DFT results

Task: estimate the HSE06 on r²SCAN geometries result for a Zn atom (bonded to 4 O at 1.91 to 2.07 Å) in amorphous InGaZnO4 with a low mass density of 5.24 g cm⁻³ (pristine, quenched model 6) (remark: such values missed their lab check; a learned potential made the glass).
Answer: quadrupole coupling C_Q of ⁶⁷Zn 35.5 MHz

Task: estimate the LAK on r²SCAN geometries result for a Zn atom (bonded to 4 O; 3.56 Å from the defect) at an O vacancy holding two H (charge 0; as two H on metals; the missing O was bonded to 2 Ga and 1 Zn; nearest metals Ga at 1.9 Å, Ga at 2.0 Å, Zn at 2.2 Å, Ga at 3.1 Å and Ga at 3.2 Å) in amorphous In-Ga-Zn oxide (In:Ga:Zn = 1:3:2) (remark: such values missed their lab check; a learned potential made the glass).
Answer: quadrupole coupling C_Q of ⁶⁷Zn -33.0 MHz

Task: estimate the HSE06 on r²SCAN geometries result for a Zn atom (bonded to 4 O; 3.47 Å from the defect) at interstitial H (charge -1; as a hydroxyl; nearest metals Zn at 2.5 Å, Zn at 2.6 Å, In at 2.6 Å, In at 2.8 Å and Ga at 2.8 Å) in amorphous 2:1:1 indium-gallium-zinc oxide (remark: such values missed their lab check; a learned potential made the glass; metals trap two of the electrons, and in HSE06 such forms are almost never as stable as charge +1; includes a lasting rearrangement of the glass; the sign means little, as η is near 1).
Answer: quadrupole coupling C_Q of ⁶⁷Zn -28.4 MHz

Q: What does HSE06 on r²SCAN geometries give for a Zn atom (bonded to 4 O; 3.06 Å from the defect) at an O vacancy (charge 0; the missing O was bonded to 2 In and 1 Zn; nearest metals Zn at 1.6 Å, In at 1.9 Å, In at 2.3 Å, Zn at 2.7 Å and Zn at 3.1 Å) in amorphous In-Zn oxide (In:Zn = 1:3) (remark: such values missed their lab check; a learned potential made the glass; it may ionize in a larger cell)?
A: The quadrupole coupling C_Q of ⁶⁷Zn is -28.4 MHz.

Q: What does DFT-r2SCAN give for a Zn atom (bonded to 4 O; 3.27 Å from the defect) at an O vacancy holding one H (charge -1; as H on metal; the missing O was bonded to 4 In; nearest metals In at 1.7 Å, In at 2.2 Å, In at 2.3 Å, In at 2.6 Å and In at 3.7 Å) in amorphous 5:1:6 indium-gallium-zinc oxide (remark: such values missed their lab check; a learned potential made the glass; it may ionize in a larger cell; metals trap two of the electrons, and in HSE06 such forms are almost never as stable as charge +1)?
A: The quadrupole coupling C_Q of ⁶⁷Zn is -18.6 MHz and the field-gradient asymmetry η is 0.21.

Q: What does LAK on r²SCAN geometries give for a Zn atom (bonded to 4 O; 2.47 Å from the defect) at an O vacancy holding one H (charge +1; as H on metal; the missing O was bonded to 2 In, 1 Ga and 1 Zn; nearest metals Ga at 1.9 Å, Zn at 2.5 Å, In at 2.7 Å, In at 3.1 Å and In at 3.6 Å) in amorphous 3:2:1 indium-gallium-zinc oxide (remark: such values missed their lab check; a learned potential made the glass)?
A: The quadrupole coupling C_Q of ⁶⁷Zn is 34.6 MHz.

Task: estimate the LAK on r²SCAN geometries result for a Zn atom (bonded to 4 O; 3.26 Å from the defect) at interstitial H (charge -1; as a hydroxyl; nearest metals Zn at 2.2 Å, Zn at 2.7 Å, In at 2.7 Å, Zn at 2.7 Å and Zn at 2.8 Å) in amorphous 1:1:4 indium-gallium-zinc oxide (remark: such values missed their lab check; a learned potential made the glass; it may ionize in a larger cell; metals trap two of the electrons, and in HSE06 such forms are almost never as stable as charge +1).
Answer: quadrupole coupling C_Q of ⁶⁷Zn -10.9 MHz

Task: estimate the LAK on r²SCAN geometries result for a Zn atom (bonded to 4 O; 2.60 Å from the defect) at an O vacancy (charge 0; the missing O was bonded to 2 In and 2 Zn; nearest metals In at 2.1 Å, Zn at 2.1 Å, Zn at 2.6 Å, In at 3.2 Å and In at 3.5 Å) in amorphous 4:2:3 indium-gallium-zinc oxide (remark: such values missed their lab check; a learned potential made the glass; it may ionize in a larger cell; includes a lasting rearrangement of the glass).
Answer: quadrupole coupling C_Q of ⁶⁷Zn 30.4 MHz